Calculated properties

Calculations on a neutral hydrogen interstitial (H_i) in ZnCa (Cmcm) (calcium-rich, 24 atoms/cell) with SevenNet-0 (machine-learned potential) (remark: doubtful: it relaxed to a cell whose proportions differ from the given one's by over 8%) yield a formation energy of -0.74 eV.